First-principles data

[HSE06 hybrid DFT] zinc-blende SiGe [F-43m], Mn interstitial, an ordered alloy, charge +2, spin 5/2, about Td symmetry, nucleus: Mn with 4 Si at 2.51 to 2.52 Å and 6 Ge at 2.83 Å, part of the defect and with the most spin (remark: transition-metal guests' couplings missed their lab check; the orbital term is left out, and may be large): isotropic hyperfine constant a of ⁵⁵Mn = -92.3 MHz, dipolar part T of the ⁵⁵Mn hyperfine interaction (A∥ = a_iso + 2T) = 0.00 MHz